First-principles data

formula; system; theory; remark; cross section for momentum transfer at an energy of 100 eV [Å²]; cross section for momentum transfer at an energy of 300 eV [Å²]; cross section for momentum transfer at an energy of 1000 eV [Å²]; cross section for momentum transfer at an energy of 3000 eV [Å²]
Li–I pair (neutral atoms, isolated); lowest electronic state found, classical scattering by the repulsive part of the potential, by centre-of-mass energy; scalar-relativistic MP2; not checked against measurements; 2.34; 1.23; 0.512; 0.203
P–Fe pair (neutral atoms, isolated); lowest electronic state found, classical scattering by the repulsive part of the potential, by centre-of-mass energy; scalar-relativistic CCSD(T); "not checked against measurements; a point of its curve is missing"; 2.90; 1.77; 0.876; 0.403